DFT results

formula, symmetry, method, result
TlScO3, R3c, DFT-r2SCAN, theoretical density 7.68 g/cc; decomposition energy ΔEd (compound minus competing phases) 47 meV atom⁻¹; energy of cohesion 5.18 eV atom⁻¹
Y2ZnO2, I4/mmm, "r2SCAN, from the optical spectrum", free-carrier plasma frequency ωp 4.58 eV
AgSi2P3, Cmc2_1, HSE06+D3, calculated energy band gap 1.78 eV
thortveitite-type scandium pyrogermanate(110) surface, C2/m, r2SCAN+rVV10, surface energy 1.13 J/m²